Simulation summary

- HfMn₂Pt₉ (P4/mmm), neutral vacant platinum site (Va_Pt) (site 2 of 4), cell size N_atoms = 24: r2SCAN density of states within about 0.4 eV of the Fermi level 0.633 states/eV per atom, spin polarisation near the Fermi level 17.78 %, net spin moment of the cell 17.43 μB, largest spin moment on one atom 4.231 μB
- CaY₃ (P6₃/mmc), hafnium atom occupying a calcium lattice site (Hf_Ca), 1-in-6 replacement: r²SCAN+SOC density of states within about 0.4 eV of the Fermi level 1.646 states/eV per atom
- RhCu₂ (P3̄m1), silver atom occupying a rhodium lattice site (Ag_Rh), 1-in-9 replacement: vdW-DF density of states within about 0.4 eV of the Fermi level 0.687 states/eV per atom
- α-Sn (Fd-3m), Nb substituting for Sn, 6.25% Nb: HSE06 density of states within about 0.4 eV of the Fermi level 0.320 states/eV per atom
- CaSn2Bi2 (Cmcm), neutral Bi vacancy (next to 4 Bi, 4 Ca and 4 Sn), 30-atom cell: r2SCAN density of states within about 0.4 eV of the Fermi level 0.450 states/eV per atom
- Pd₂Te₃ (P3̄m1), neutral native tellurium interstitial (Teᵢ), cell size N_atoms = 30: PBEsol density of states within about 0.4 eV of the Fermi level 0.519 states/eV per atom
- WRu₃Si₂ (P4/mmm): LDA density of states within about 0.4 eV of the Fermi level 0.412 states/eV per atom, shear modulus (Hill average) 144.5 GPa, Young's modulus (Hill average) 375.7 GPa, elastic constant C11 577.4 GPa, elastic constant C12 149.9 GPa, elastic constant C13 216.0 GPa
- MgPt₆Ga (P4/mmm), zinc atom occupying a platinum lattice site (Zn_Pt) (next to 4 Mg and 8 Pt), 1-in-24 replacement: r2SCAN density of states within about 0.4 eV of the Fermi level 0.609 states/eV per atom
- TaMo3S4Te4 (Pm), neutral Mo-on-Te antisite (site 2 of 4), 24-atom cell: vdW-DF2 density of states within about 0.4 eV of the Fermi level 0.192 states/eV per atom
- MoP (P3m1), germanium atom occupying a molybdenum lattice site (Ge_Mo), 1-in-18 replacement: r2SCAN density of states within about 0.4 eV of the Fermi level 0.412 states/eV per atom
- W₃Mo₅ (Im3̄m), iron atom occupying a molybdenum lattice site (Fe_Mo) (next to 8 Mo), 1-in-20 replacement: BEEF-vdW density of states within about 0.4 eV of the Fermi level 0.609 states/eV per atom, spin polarisation near the Fermi level 3.38 %, largest spin moment on one atom 2.580 μB
- ScIn2S4 (Imma), neutral Sc interstitial, 28-atom cell: optB88-vdW density of states within about 0.4 eV of the Fermi level 0.247 states/eV per atom
- 4Hb-TaS2 (P63/mmc), Sb substituting for Ta (site 1 of 2), 1 in 12: PBEsol density of states within about 0.4 eV of the Fermi level 0.516 states/eV per atom
- In₃Bi₃S₈ (R3̄m), zinc atom occupying an indium lattice site (Zn_In) (6-fold site), 1-in-6 replacement: r2SCAN density of states within about 0.4 eV of the Fermi level 0.203 states/eV per atom
- HfZr₃TiN₅ (I4mm), oxygen atom occupying a nitrogen lattice site (O_N) (next to 4 Hf and 2 Zr), 1-in-25 replacement: BEEF-vdW density of states within about 0.4 eV of the Fermi level 0.388 states/eV per atom
- MnAuSe4 (P2/m), Cd substituting for Mn, 25% Cd: PBEsol density of states within about 0.4 eV of the Fermi level 0.412 states/eV per atom, spin polarisation near the Fermi level -30.39 %, net spin moment of the cell 6.663 μB, largest spin moment on one atom 2.408 μB
- BaSi₂ (P6/mmm), neutral sulfur interstitial (Sᵢ), cell size N_atoms = 36: LDA density of states within about 0.4 eV of the Fermi level 0.535 states/eV per atom
- Cu₂GeTe₃ (Cm), magnesium atom occupying a copper lattice site (Mg_Cu), 1-in-10 replacement: r2SCAN density of states within about 0.4 eV of the Fermi level 0.197 states/eV per atom
- IrRh₂Ni₅ (I4/mmm), indium atom occupying an iridium lattice site (In_Ir), 1-in-4 replacement: PBEsol density of states within about 0.4 eV of the Fermi level 1.611 states/eV per atom, spin polarisation near the Fermi level -19.16 %, largest spin moment on one atom 0.749 μB
- MgSc3Pt2 (Pmc21), neutral Pt vacancy (next to 4 Mg and 5 Sc), 24-atom cell: HSE06 density of states within about 0.4 eV of the Fermi level 0.678 states/eV per atom
- Nb5WC3N3 (P3m1): r²SCAN+SOC density of states within about 0.4 eV of the Fermi level 0.359 states/eV per atom
- Nb₂Zn₃Ga (R3̄m): rVV10 density of states within about 0.4 eV of the Fermi level 0.466 states/eV per atom
- PtAu₃ (C2/m), neutral vacant gold site (Va_Au) (site 2 of 3), cell size N_atoms = 32: r2SCAN density of states within about 0.4 eV of the Fermi level 0.317 states/eV per atom
- Y₂FePt₃Ge₄ (P4̄m2), iridium atom occupying a platinum lattice site (Ir_Pt) (4-fold site), 1-in-12 replacement: r2SCAN density of states within about 0.4 eV of the Fermi level 0.441 states/eV per atom